Calculated properties

| Compound | Case | Method | Remark | Highest zone-center phonon [cm⁻¹] |
|---|---|---|---|---|
| alpha-BiO₅PbV | -1.5% strain along [001], no Poisson relaxation | PBEsol | without LO-TO splitting | 854 |